## niobium (Nb) (P6$_{3}$/mmc, No. 194)
DFT-r2SCAN results
remark: metallic, and in good metals electrons carry most of the heat
bulk over shear modulus: 3.85
longitudinal sound speed: 5.35 km/s
transverse sound speed: 2.35 km/s
mean sound speed: 2.65 km/s
Debye temperature: 298 K
minimum lattice thermal conductivity: 0.79 W/(m K)
measured: Nb (Im-3m): longitudinal speed of sound 5068 m/s, or 5.068 km/s (293 K), transverse speed of sound 2.1 km/s (polycrystal, 293 K), Debye temperature 276 K (calorimetric, limit T to 0 K)

## V$_{2}$RuN (R3m, No. 160)
DFT-r2SCAN results
remark: metallic, and in good metals electrons carry most of the heat
bulk over shear modulus: 2.18
longitudinal sound speed: 7.57 km/s
transverse sound speed: 4.04 km/s
mean sound speed: 4.51 km/s
Debye temperature: 602 K
minimum lattice thermal conductivity: 1.7 W/(m K)

## Sc3RuAu2 (P4/mmm)
DFT-r2SCAN results
remark: metallic, and in good metals electrons carry most of the heat
bulk over shear modulus: 2.78
longitudinal sound speed: 4.44 km/s
transverse sound speed: 2.19 km/s
mean sound speed: 2.46 km/s
Debye temperature: 278 K
minimum lattice thermal conductivity: 0.71 W/(m K)

## SrPt$_{3}$Au$_{2}$ (P6/mmm, No. 191)
DFT-r2SCAN results
remark: metallic, and in good metals electrons carry most of the heat
bulk over shear modulus: 2.52
longitudinal sound speed: 3.86 km/s
transverse sound speed: 1.97 km/s
mean sound speed: 2.21 km/s
Debye temperature: 244 K
minimum lattice thermal conductivity: 0.60 W/(m K)

## HfTiC (P3m1)
DFT-r2SCAN results
remark: metallic, and in good metals electrons carry most of the heat
bulk over shear modulus: 2.58
longitudinal sound speed: 4.96 km/s
transverse sound speed: 2.51 km/s
mean sound speed: 2.81 km/s
Debye temperature: 340 K
minimum lattice thermal conductivity: 0.92 W/(m K)

## Sc2ZrGa2 (P4/mbm)
DFT-r2SCAN results
remark: metallic, and in good metals electrons carry most of the heat
bulk over shear modulus: 1.65
longitudinal sound speed: 5.53 km/s
transverse sound speed: 3.20 km/s
mean sound speed: 3.55 km/s
Debye temperature: 388 K
minimum lattice thermal conductivity: 0.89 W/(m K)

## HgSbAs (R3m, No. 160)
r2SCAN+rVV10 results
remark: metallic, and in good metals electrons carry most of the heat
bulk over shear modulus: 1.88
longitudinal sound speed: 2.08 km/s
transverse sound speed: 1.16 km/s
mean sound speed: 1.29 km/s
Debye temperature: 126 K
minimum lattice thermal conductivity: 0.26 W/(m K)

## La$_{6}$AgSn (I4/mmm, No. 139)
DFT-r2SCAN results
remark: metallic, and in good metals electrons carry most of the heat
bulk over shear modulus: 2.35
longitudinal sound speed: 3.00 km/s
transverse sound speed: 1.56 km/s
mean sound speed: 1.75 km/s
Debye temperature: 163 K
minimum lattice thermal conductivity: 0.33 W/(m K)